cubic Ir3PtSn8 in Pm-3m, cubic / GGA-PBEsol / formation energy: -0.4 eV per atom
orthorhombic Au6BiSb3Sn2 in Amm2, orthorhombic / MACE-MPA-0 (machine-learned potential) / formation energy: -0.1 eV per atom